Simulation summary

Within DFT-r2SCAN, Zr4C3N [R-3m] is found to have a net magnetic moment of 0.0 μB per atom.
Al2O3 [Cc] was studied in DFT-r2SCAN, where its net magnetic moment equals 0.0 μB per atom.
V12FeSi3 [Pmmm] was studied in DFT-r2SCAN (remark: the magnetic order is undecided), where its net magnetic moment equals 0.0 μB per atom.
Within DFT-HSE06, perovskite CaMoO3 is found to have a net magnetic moment of 0.0 μB per atom.
Within DFT-r2SCAN, Th3Al2C2 [I4/mmm] is found to have a net magnetic moment of 0.0 μB per atom.
Experimentally, LaFeO3 (Pnma) has a saturation moment per atom of 0.0088 μB (orthorhombic perovskite, single crystal, in a saturating field, weak ferromagnetic moment of canted antiferromagnet, bulk). Within r2SCAN+U, LaFeO3 perovskite [Pnma] is found to have a net magnetic moment of 0.0 μB per atom.
Within DFT-r2SCAN, Rb2KAsBr6 [Fm-3m] is found to have a net magnetic moment of 0.0 μB per atom.
AgZn2AlTe4 [I-4] was studied in DFT-r2SCAN, where its net magnetic moment equals 0.0 μB per atom.
Li2RhGa [F-43m] was studied in DFT-r2SCAN, where its net magnetic moment equals 0.0 μB per atom.
MgZn3O4 [I4/mmm] was studied in DFT-r2SCAN, where its net magnetic moment equals 0.0 μB per atom.
Within DFT-r2SCAN, LaGdO2 [R-3m] is found to have a net magnetic moment of 0.0 μB per atom.
BaPt2Sn2 [P21/m] was studied in DFT-r2SCAN, where its net magnetic moment equals 0.0 μB per atom.
Within DFT-r2SCAN, ZrFe5Si3 [P63/m] (remark: the magnetic order is undecided) is found to have a net magnetic moment of 0.3 μB per atom.
Within DFT-r2SCAN, BaSrEuBiO6 [P-1] is found to have a net magnetic moment of 0.6 μB per atom.
ZnInAsTe [R3m] was studied in r2SCAN+rVV10, where its net magnetic moment equals 0.0 μB per atom.
PbI2Cl2 [C2/c] was studied in r2SCAN+rVV10, where its net magnetic moment equals 0.0 μB per atom.
clinokurchatovite CaMgB2O5 was studied in DFT-r2SCAN, where its net magnetic moment equals 0.0 μB per atom.
Within DFT-r2SCAN, xenotime YPO4 [I41/amd] is found to have a net magnetic moment of 0.0 μB per atom.
Within DFT-r2SCAN, CuAlSeS [Cc] is found to have a net magnetic moment of 0.0 μB per atom.
Mn4Co3 [R-3] was studied in DFT-r2SCAN, where its net magnetic moment equals 1.9 μB per atom.
Within DFT-r2SCAN, YO [R-3m] is found to have a net magnetic moment of 0.0 μB per atom.
Y5Sn2Bi2 [Cmce] was studied in r2SCAN+rVV10 (remark: the magnetic order is undecided), where its net magnetic moment equals 0.1 μB per atom.
Within r2SCAN+rVV10, RbK2Au3Sb2 [R-3m] is found to have a net magnetic moment of 0.0 μB per atom.
Within r2SCAN+rVV10, NdMgAsO [P4/nmm] (remark: 4f moments left out) is found to have a net magnetic moment of 0.0 μB per atom.